Simulation summary

## monoclinic InIr (#12), (31-1) facet
r2SCAN meta-GGA results
surface energy: 1.45 J/m2

## monoclinic Cu2GeO3 (#9), Ga interstitial defect (Ga_i)
the study of a defect (r²SCAN, against HSE06's band edges) results
defect's formation energy in mid-gap, under the growth that favours it: 3.63 eV
interstitial's formation energy in mid-gap, from its element: 0.67 eV

## tetragonal ordered GaSb0.0625As0.6875P0.25 (#121)
r²SCANh results
volume: 22.3 Å³/atom

## triclinic CNSOF5 (#2), (100) facet
r²SCAN+rVV10 results
surface energy: 0.13 J/m2

## orthorhombic Cd2BaO3 (#59), neutral O vacancy defect (VO)
r2SCAN meta-GGA results
change of the net moment by a vacancy: 0.00 μB

## Y2OBr2 (C2/m)
r²SCAN+rVV10 results
volume: 25.4 Å³/atom

## tetragonal Ga2Co3Mn (#129), (100) facet, slab: large
r2SCAN meta-GGA results
adsorption energy of H by r2SCAN: -0.95 eV
adsorption energy of S by r2SCAN: -2.50 eV
adsorption energy of H less that of S by r2SCAN: 1.55 eV

## MgZn3S4 (Pmn21), (100) surface
r2SCAN meta-GGA results
surface energy: 0.53 J/m2

## Ni8Al (I4/mmm)
r2SCAN meta-GGA results
largest atomic moment: 0.60 μB
magnetisation: 0.49 T
size of the spin polarisation at Fermi level: 58 %
lead of parallel spins over the best other order: 29 meV per magnetic atom

## monoclinic magnesium wolframate
an optimally tuned hybrid (PBE-based, with a spin-orbit correction) results
calculated excess of the least direct gap over the band gap, by the optimally tuned hybrid: 0.06 eV

## cubic AgMg2Nd (#225), (110) facet, slab: large
RPBE results
adsorption energy of H by RPBE: -0.71 eV

## rhombohedral Al7Ta4Ti2 (#166)
r2SCAN meta-GGA results
remark: the magnetic order is undecided
largest atomic moment: 0.40 μB
magnetisation: 0.06 T
size of the spin polarisation at Fermi level: 1 %
lead of parallel spins over the best other order: 3 meV per magnetic atom

## hexagonal GaCoHf (#189)
r2SCAN meta-GGA results
remark: the magnetic order is undecided
largest atomic moment: 0.90 μB
magnetisation: 0.07 T
size of the spin polarisation at Fermi level: 0.00 %

## Y3Si2 (P4/mbm)
DFT-LDA results
density: 4.80 g/cm³
energy above competing phases: 13 meV/atom
states at Fermi level: 0.93 per eV per atom

## tetragonal RhErP (#109)
r2SCAN meta-GGA results
volume: 18.0 Å³/atom

## orthorhombic Sn4Ho3Li4 (#71)
r2SCAN meta-GGA results
remark: 4f moments left out
net magnetic moment: 0.00 μB/atom